Computed values

When a defect pair of a Ga-on-Al substitution and an Al vacancy (GaAl–VAl) in wurtzite aluminium nitride (charge -2, spin 1/2, about Cs symmetry, nucleus: Al with 4 N at 1.86 to 1.90 Å, 1.86 Å from the atom with the most spin, mean of 2 alike) is calculated with r2SCAN on HSE06 geometries (remark: the isotropic part lacks core polarization), the ²⁷Al Fermi contact coupling A_iso is -28.9 MHz and the ²⁷Al anisotropic hyperfine constant b (A∥ = a + 2b) is 0.99 MHz. When Ga on Al's site next to interstitial H in theta-Al2O3 in C2/m (charge 0, spin 1/2, on the Al site with 4 O at a mean 1.77 Å, about C1 symmetry, nucleus: Al with 6 O at 1.82 to 2.02 Å, 4.32 Å from the atom with the most spin) is calculated with DD-PBE0 on HSE06 geometries (remark: this charge is never the stable one; the isotropic part lacks core polarization), the ²⁷Al Fermi contact coupling A_iso is 16.9 MHz and the ²⁷Al anisotropic hyperfine constant b (A∥ = a + 2b) is 1.41 MHz.